First-principles data

At the PET-OMAD-S (machine-learned potential) level, the (100) surface of CdHg2Zn2Se5 (Imm2) (4.2 Å film) shows a surface formation energy of 0.24 J/m2.
At the PET-OMat-S (machine-learned potential) level, neutral Cu on the Y site (Cu_Y) (18-fold site) in orthorhombic Y₂Pt₅Cu₅ (Pmmm, No. 47) (24-atom cell, from the pure elements) shows a defect formation enthalpy ΔHf of 4.23 eV.
According to DFT-PBEsol, a neutral Y vacancy (V_Y) in trigonal La₂YLu₃O₉ (P3m1, No. 156) (60-atom cell, from the pure elements) has a defect formation enthalpy ΔHf of 13.23 eV.
According to DFT-PBEsol, trigonal Ce₂O₂S (P3̄m1, No. 164) has an average volume per atom of 17.6 Å^3/atom.
According to DFT (r2SCAN), the (10-10) surface of TiNb2Ru3 (P-3m1) (7.6 Å film) has a theoretical band gap of 0.00 eV.
At the DFT (r2SCAN) level, rutile RuO₂(110) (6.3 Å film) shows a workfunction of 5.70 eV. Experimentally, RuO2 (P42/mnm) has a work function of 5.1 eV.
According to optB86b-vdW, neutral In on the Sb site (In_Sb) (site 4 of 5) in monoclinic In₇P₂Sb₅ (Cm, No. 8) (42-atom cell) (remark: doubtful: the moment doesn't fit the electron count, so bands are partly filled on this k-mesh) has a theoretical highest occupied to lowest unoccupied eigenvalue gap of 0.000 eV.
At the DFT (LDA) level, a neutral Ga vacancy (site 2 of 2) in InGa6As7 (R3) (28-atom cell, from the pure elements) (remark: doubtful: it includes the strain energy of another functional's geometry) shows a defect formation enthalpy ΔHf of 3.48 eV.
According to r2SCAN-L, trigonal Ga₃BiSb₂Se₆Te₃ (P31m, No. 157) (remark: doubtful: it includes the strain energy of another functional's geometry) has a mixing energy relative to GaSbSe₂Te and GaBiSe₂Te in the P3m1 structure of -0.578 meV atom⁻¹.
According to HSEsol, monoclinic BaSiSe₃ (C2/m, No. 12) has a theoretical band gap of 3.05 eV.
According to DFT (r2SCAN), monoclinic AuAlS₂ (C2/c, No. 15) has a ΔEf of -0.84 eV per atom.
According to DFT (LDA), monoclinic NaO₂Cl(100) (C2/c, No. 15) (14.5 Å film) has an electron affinity (EA) of 2.70 eV.
According to DFT-PBEsol, a substitutional Li impurity at the Ag site (Li_Ag) (next to 8 Ag and 4 Ga) in tetragonal Ag₆GaAl (P4/mmm, No. 123) (1 in 24) has a substitution energy of -0.67 eV.
According to TM, Pd substituting for Pt in Hf2V3Pt (R-3m) (1 in 4) (remark: doubtful: it includes the strain energy of another functional's geometry) has a substitution energy of 1.28 eV.
According to hybrid DFT (HSE06), BeHgS2 (I-42d) has a length of lattice vector a of 5.463 angstrom, a length of lattice vector c of 10.27 angstrom, a mass per unit volume of 5.936 g/cc, a ⟨dNN⟩ of 2.230 angstrom and a shortest interatomic distance of 2.122 angstrom.
At the DFT-PBEsol level, orthorhombic Ta₃W₃Mo₂(100) (Immm, No. 71) (8.0 Å film) shows a density of states within about 0.2 eV of the Fermi energy of 1.046 states/eV per atom.
According to rev-vdW-DF2, monoclinic IrPt₄Pd₃ (C2/m, No. 12) has a density of states within about 0.4 eV of the Fermi energy of 1.484 states/eV per atom.
According to hybrid DFT (HSE06), tetragonal BaPdP(100) (I4₁md, No. 109) (10.9 Å film) has a density of states within about 0.2 eV of the Fermi energy of 0.507 states/eV per atom.
At the DFT (r2SCAN) level, the (001) surface of TiNi4P2 (P42/mnm) (7.0 Å film) shows a ⟨dNN⟩ of 2.245 angstrom, a film thickness measured between the outermost atomic centers of 5.426 angstrom and a shortest interatomic distance of 2.169 angstrom.
According to hybrid DFT (HSE06), orthorhombic Cd₅S₃Se₂(100) (Immm, No. 71) (3.9 Å film) has a theoretical band gap of 2.43 eV.
At the HISS+SOC level, the (101) surface of La2Ni2O5 (P42/m) (8.3 Å film) shows an electron affinity (EA) of 2.54 eV.
At the DFT-PBEsol level, hexagonal Ti₆CuGa₂ (P6̄2m, No. 189) shows an average volume per atom of 15.7 Å^3/atom.
According to SCAN+rVV10, orthorhombic Y₂GaSi₂ (Immm, No. 71) (remark: doubtful: it includes the strain energy of another functional's geometry) has a ΔEf of -0.77 eV per atom.
At the DFT-PBEsol level, Cu3AgCd2Si2S4Te4 (C2) (remark: doubtful: the gap is so narrow that the bands may be inverted) shows a me* of 0.13 m_0.
According to DFT (r2SCAN), orthorhombic ZrNb₃Ti₂Ge₄ (Amm2, No. 38) has an average volume per atom of 16.9 Å^3/atom.
At the DFT (r2SCAN) level, monoclinic Rb₂IrO₂F₄(110) (C2/m, No. 12) (20.7 Å film) shows a max. atomic spin moment ms of 0.360 μB.
At the DFT (r2SCAN) level, Pb4Ge2TeSe5 (C2/m) shows a me* of 0.14 m_0.
According to HSE12s, monoclinic HfNb₂MoC₄(010) (C2/m, No. 12) (6.3 Å film) has a workfunction of 3.90 eV.
According to DFT-PBEsol, orthorhombic Pd₆CuAl₂(100) (Fmmm, No. 69) (8.0 Å film) has a surface formation energy of 1.78 J/m2.
At the DFT-PBEsol level, a two-dimensional (2D) nanosheet of trigonal IrNi₃Se₈ (P3̄m1, No. 164) (3 layers) shows a density of states within about 0.2 eV of the Fermi energy of 0.410 states/eV per atom.
At the TM level, a substitutional Nb impurity at the Zr site (Nb_Zr) in orthorhombic HfZr₂TiSi₈ (Amm2, No. 38) (1 in 8) shows a density of states within about 0.4 eV of the Fermi energy of 0.308 states/eV per atom.
At the DFT (LDA) level, rhombohedral SrTiF₆(112̄0) (R3̄m, No. 166) (10.7 Å film) shows a theoretical band gap of 4.21 eV.